When gamma-CuTi-type TiAg is calculated with r²SCAN+SOC, the density of states within about 0.4 eV of the Fermi level is 0.518 states/eV per atom.
We ran r²SCAN+D3(BJ) on monoclinic Bi₃InSb₂Te₉ in Cm, no. 8 and found that its hole mass (harmonic mean over directions) is 0.293 m_e.
We ran LDA on monoclinic AgAlSeSO₈ in Cm, no. 8 (remark: doubtful: it includes the strain energy of another functional's geometry) and found that its formation energy is -1.55 eV per atom.
When hexagonal Hf₃ZrIn₃ in P6₃/m, no. 176 is calculated with PBEsol (remark: without LO-TO splitting), the highest zone-center phonon frequency is 182 cm⁻¹.
When a neutral Hg-on-Mg antisite in MgHg2STe2 in Cm (36-atom cell, from the pure elements) is calculated with r²SCAN+D3(BJ)-ATM+SOC (remark: doubtful: it includes the strain energy of another functional's geometry), the formation energy is 1.89 eV.
We ran LAK on a neutral vacancy on the C sublattice (V_{C}) (site 3 of 6) in monoclinic GeSiC₃ in Cm, no. 8 (30-atom host supercell) and found that its density of states within about 0.4 eV of the Fermi level is 0.121 states/eV per atom.
We ran HSE06 on Mg4Pd9AuP4 in Cm (close pair) and found that its density of states within about 0.4 eV of the Fermi level is 0.190 states/eV per atom.
When trigonal SnGe₅ in P3m1, no. 156 is calculated with r2SCAN, the lattice constant a is 4.112 Å and the lattice constant c is 20.36 Å.
We ran HSE06 on an orthorhombic Ag₂SnTe₃(100) slab in Cmc2₁, no. 36 (film thickness 13.5 Å) and found that its electron affinity is 4.17 eV.
We ran AM05 on monoclinic Mg₂FeCu₇In₂ in Pm, no. 6 (distant dopant pair) and found that its density of states within about 0.4 eV of the Fermi level is 0.595 states/eV per atom, its spin polarisation near the Fermi level is -29.03 %, its net spin moment of the cell is 5.032 μB and its largest spin moment on one atom is 2.509 μB.
We ran GFN1-xTB (tight binding) on a neutral Ge vacancy (site 5 of 7) in Ge7Si3C4 in Cm (42-atom cell) and found that its density of states within about 0.4 eV of the Fermi level is 0.144 states/eV per atom.
We ran HSE06 on triclinic InZnBr₃ in P1, no. 1 and found that its theoretical widest gap near the Fermi level is 3.443 eV and its theoretical gap between filled and empty levels is 3.443 eV.
When CoPtAl2 in P4/mmm is calculated with BLYP, the volume is 13.9 Å³ per atom.
When a freestanding sheet of monoclinic MnNi₂S₆ in C2/m, no. 12 (layer number N = 1) is calculated with r2SCAN, the largest spin moment on one atom is 3.035 μB.
We ran optB88-vdW on Nb3CrAl2C2 in P3m1 and found that its density of states within about 0.4 eV of the Fermi level is 0.501 states/eV per atom.
When tetragonal Ba₄SbTe₂Br in I4/mmm, no. 139 is calculated with PBEsol, the lowest optical phonon at the zone centre (negative if imaginary) is 41.23 cm⁻¹.
We ran r2SCAN on a substitutional Zr impurity at the W site (Zr_{W}) in β-WB (1/14 substitution) and found that its lattice constant a is 3.186 Å, its lattice constant b is 8.508 Å, its lattice constant c is 3.099 Å, its mean distance from the doped site to its 7 nearest neighbours is 2.413 Å and its change in volume per atom is 1.535 %.
When a neutral Mg-on-Co antisite in Mg2CoAl3 in P63/mmc (36-atom cell, from the pure elements) is calculated with r²SCAN-L (remark: doubtful: it includes the strain energy of another functional's geometry), the formation energy is 1.29 eV.
We ran HSEsol on a substitutional Ge impurity at the Sn site (Ge_{Sn}) in a sheet of SnPtO₄ (x_Ge = 25%) and found that its electron affinity is 4.97 eV.
When the (100) surface of Ca2LaIr in Pnma (3.8 Å film) is calculated with PBEsol, the mean distance to the nearest neighbour is 2.702 Å, the distance between the film's outermost nuclei is 3.314 Å and the shortest distance between two atoms is 2.467 Å.
When neutral interstitial Cr (Crᵢ) in trigonal MoCrC in P3m1, no. 156 (27-atom supercell, elemental reference states) is calculated with PET-OMat-S (machine-learned potential), the formation energy is 4.56 eV.
We ran HSEsol on neutral interstitial Pt (Ptᵢ) in rhombohedral Ca₄Pt₃ in R-3m, no. 166 (28-atom host supercell) and found that its density of states within about 0.4 eV of the Fermi level is 0.264 states/eV per atom.
When a neutral K-on-Rb antisite in RbKPdBr4 in Pmmm (28-atom cell, from the pure elements) is calculated with MACE-MPA-0 (machine-learned potential), the formation energy is 0.06 eV.
We ran r²SCAN+rVV10 on monoclinic NbTi₂Te₂Se₄ in C2/m, no. 12 and found that its density of states within about 0.4 eV of the Fermi level is 0.486 states/eV per atom and its energy of mixing from NbTi2Te6 and NbTi2Se6 in the C2/m structure is 4.571 meV/atom.
When monoclinic MgLa₂Y in C2/m, no. 12 is calculated with MACE-MPA-0 (machine-learned potential), the lowest optical phonon at the zone centre (negative if imaginary) is 58.17 cm⁻¹.
When Au3In3S3Te2Se in Cm is calculated with GAM (remark: doubtful: this method may have relaxed the cell to another structure than the given one), the volume is 32.1 Å³ per atom.
When monoclinic Ge₅Si in P2₁/m, no. 11 is calculated with HSE06, the formation energy is 0.01 eV per atom.
When an orthorhombic Fe₃Ir(100) slab in Pmmn, no. 59 (film thickness 4.0 Å) is calculated with optB88-vdW, the density of states within about 0.2 eV of the Fermi level is 1.717 states/eV per atom, the spin polarisation near the Fermi level is -13.87 % and the largest spin moment on one atom is 2.539 μB.
We ran r2SCAN on Ta3V2N5 in P-6m2 and found that its density of states within about 0.4 eV of the Fermi level is 0.095 states/eV per atom.
We ran r2SCAN on a substitutional Rh impurity at the In site (Rh_{In}) in rhombohedral InGaZnO₄ in R3m, no. 160 (1/4 substitution) and found that its lattice constant a is 3.296 Å, its lattice constant c is 25.70 Å, its mean distance from the doped site to its 6 nearest neighbours is 2.084 Å and its change in volume per atom is -1.791 %.
When a freestanding sheet of monoclinic ZrBrCl in P2₁/m, no. 11 (layer number N = 1) is calculated with r²SCAN+D3(BJ)-ATM, the hole mass (harmonic mean over directions) is 0.986 m_e.
When a substitutional Si impurity at the Ga site (Si_{Ga}) in tetragonal V₂Ni₉Ga in P4/mmm, no. 123 (1/4 substitution) is calculated with PBEsol, the lattice constant a is 3.508 Å, the lattice constant c is 10.53 Å, the mean distance from the doped site to its 12 nearest neighbours is 2.474 Å and the change in volume per atom is -0.383 %.